Calculated properties

## oxygen interstitial (O_i) in a-In-Ga-Zn-O with In:Ga:Zn = 2:1:2, at a site where it rests at charge 0 as a peroxide ion, with O bonded to Zn at 1.99 Å, Zn at 2.05 Å, and O bonded to Ga at 2.10 Å, In at 2.24 Å, Zn at 2.25 Å
DFT-r2SCAN results
remark: a learned potential made the glass; not checked against measurements, and a related check on crystals missed; a single hole may be bound too weakly; one site in one model
(2-/-) double acceptor level below the conduction band: 0.81 eV
(2-/-) double acceptor level above the valence band: 0.30 eV

## interstitial H in amorphous In-Sn oxide (In:Sn = 5:1), mean over sites
DFT-HSE06 results
remark: a learned potential made the glass; not checked against measurements; the RPA puts such levels lower in energy
charge transition level ε(+1/-1) below the CBM with the -1 state restricted to the hydride: -1.51 eV

## hydrogen interstitial (H_i) in amorphous In-Ti oxide with In:Ti = 5:1, independent structural model 4 with 155 atoms
HISS results
remark: a learned potential made the glass; not checked against measurements
conduction band minimum minus the (+1/-1) transition level from the lowest formation energy over sites in each charge state (only the hydride included for -1): -0.23 eV
Ec − E(+1/-1), lowest-energy site for each charge state: -0.23 eV

## oxygen interstitial (O_i) in amorphous In-Zn oxide with In:Zn = 1:3, site where the defect resides as a peroxide in charge state 0, first O coordinated by Zn (1.94, 2.08, 2.15 Å), second O by Zn (1.99, 2.14, 2.29 Å)
HISS results
remark: a learned potential made the glass; not checked against measurements, and a related check on crystals missed; a single hole may be bound too weakly; one site in one model; includes a lasting rearrangement of the glass; a lower form of another sort isn't counted
(-/0) acceptor level below the conduction band: 0.04 eV

## oxygen interstitial (O_i) in amorphous In-Ga oxide with In:Ga = 1:5, at a site where it relaxes in charge state 0 to a peroxide ion, with O–Ga bonds of 2.00 and 2.09 Å on one O and 1.87 and 1.99 Å on the other
DFT-HSE06 results
remark: a learned potential made the glass; not checked against measurements, and a related check on crystals missed; a single hole may be bound too weakly; one site in one model; includes a lasting rearrangement of the glass
(-/0) acceptor level below the conduction band: 0.77 eV
acceptor ionization energy (-/0): 2.42 eV

## interstitial hydrogen in amorphous indium–gallium–tin–zinc oxide, In:Ga:Sn:Zn = 2:1:1:2, independent structural model 5 with 145 atoms
HSE06 (relaxed in HSE06) results
remark: a learned potential made the glass; not checked against measurements; the RPA puts such levels lower in energy
conduction band minimum minus the (+1/-1) transition level from the lowest formation energy over sites in each charge state (only the hydride included for -1): -1.08 eV
Ec − E(+1/-1), lowest-energy site for each charge state: -0.53 eV